a free-standing (100) film of 6 cation layers cut from polar orthorhombic (Pca21) ZrO2, polar axis c, 1×2 cell, bare, doped with 2 Gd for Zr and 1 O vacancy per 51 Å² cell, dopants in the second cation layer; LDA on r2SCAN+rVV10 geometries (remark: the same calculation in r2SCAN+rVV10 missed its lab check; the doped film is only metastable; the doped film is only metastable with the dopants in the middle); energy change on dopant segregation from the film center (negative if energetically preferred): -0.182 eV per Gd